LDA gives a (0 1 0)-oriented AlAs3In2 surface [Imm2, #44] (18.9 Å film) an ionization potential of 5.15 eV.

LDA predicts that a (1 1 1)-oriented diamond cubic silicon surface (15.7 Å film, hydrogen-capped) has an ionization potential of 4.83 eV.

revPBE+D3(BJ) predicts that a film with its surfaces parallel to the (11-20) planes of CsI2Rb (about 11 Å thick ({110} on the underlying cubic axes), with Na for the outermost Rb) has an ionization potential of 5.30 eV.

HSE06 gives the (11-20) surface of InGaSb2 [P3m1] (4.5 Å film) an ionization potential of 5.44 eV.

HSE06@PBE gives the (100) surface of Li3PS2Se2 [P-421m] (15.4 Å film) an ionization potential of 6.56 eV.

r2SCAN predicts that a (11-20)-oriented AlAs3Ga2 surface [P3m1, #156] (10.0 Å film) has an ionization potential of 5.32 eV.

LDA gives a (1 0 0)-oriented β-GaInO3 surface (19.1 Å film) an ionization potential of 7.02 eV.

PBE predicts that a (10-10)-oriented silica surface [R32, #155] (4.6 Å film) has an ionization potential of 7.08 eV. Experiment gives SiO2 (amorphous) an ionisation energy of 9.4 eV.

PBEsol gives a (11-20)-oriented STeZn2 surface [R3m, #160] (6.1 Å film) an ionization potential of 5.51 eV.

LDA predicts that a (0001) film of CdSnO3 (about 15 Å thick (on the ordered crystal's own axes), with Sr for the outermost Cd) has an ionization potential of 3.48 eV.

HSE06@PBE predicts that a (1 0 0)-oriented anatase-type tin dioxide surface (4.0 Å film) has an ionization potential of 8.69 eV. Measurements on SnO2 (P42/mnm) find an ionisation energy of 8.6 eV.

PBE predicts that a (11-20)-oriented 15R-zinc sulfide surface (7.7 Å film) has an ionization potential of 6.17 eV. In the lab, ZnS (phase not stated) shows an ionisation energy of 7.5 eV (photothreshold).

PBEsol predicts that a (0 0 1)-oriented monoclinic hafnium oxide surface (10.3 Å film) has an ionization potential of 7.11 eV.

PW91 gives a (0 1 0)-oriented AsIn3PSb surface [Imm2, #44] (8.7 Å film) an ionization potential of 4.71 eV.

rev-vdW-DF2 predicts that a sheet of Ge2TeSe [Pmc21] (3 layers) (remark: doubtful) has an ionization potential of 4.27 eV.

PBE predicts that a (1 0 0)-oriented Cd5Se4Te surface [I-4m2, #119] (8.9 Å film) has an ionization potential of 5.50 eV.

PBE gives a (0 1 0)-oriented CdO6TaV surface [Cm, #8] (7.4 Å film) an ionization potential of 6.82 eV.

HSE06@PBE gives a (0 1 0)-oriented AgGaSeTe surface [Cc, #9] (12.9 Å film) an ionization potential of 5.83 eV.

PBEsol predicts that a (1 1 0)-oriented InRbS2 surface [I-42d, #122] (10.4 Å film) has an ionization potential of 5.15 eV.

r2SCAN+D3(BJ) gives the (110) surface of CsCl-type CsBr [Pm-3m] (15.0 Å film) an ionization potential of 5.46 eV. In experiments on CsBr (Pm-3m), the ionisation energy is 7.29 eV (photoelectric threshold).

PBE predicts that the (110) surface of zinc-blende CdTe [F-43m] (11.7 Å film) has an ionization potential of 5.27 eV. Measurements on it find an ionisation energy of 5.79 eV (single crystal, (110) face, 1x1 surface).

r2SCAN+D3(BJ) predicts that an ultrathin sheet of cadmium chloride [R-3m, #166] (1 layer) has an ionization potential of 8.38 eV.

PBE gives a (0 1 0)-oriented Al4AsP3 surface [Cm, #8] (5.9 Å film) an ionization potential of 5.51 eV.

LDA predicts that a (1 0 0)-oriented Al5As3P2 surface [I-4m2, #119] (7.9 Å film) has an ionization potential of 5.56 eV.